First-principles data

Compound; Symmetry; Theory; Mobility of holes at 600 K by AMSET [cm²/(V s)]; Peak power factor with holes at 600 K by AMSET [μW/(cm K²)]; Seebeck coefficient with 10¹⁹ holes per cm³ at 600 K by AMSET [μV/K]; Peak figure of merit with holes at 600 K for an assumed lattice; Mobility of holes at 600 K by AMSET along the second-best axis [cm²/(V s)]; Rate at which polar phonons scatter holes in the pure crystal at 600 K [per ps]
Ag₂ZnSiS₄; Pc; AMSET without the carriers' screening of phonons (r2SCAN's bands fitted to HSE06's, with spin-orbit coupling); 3; 3.9; 453; 0.19; 3; 245.8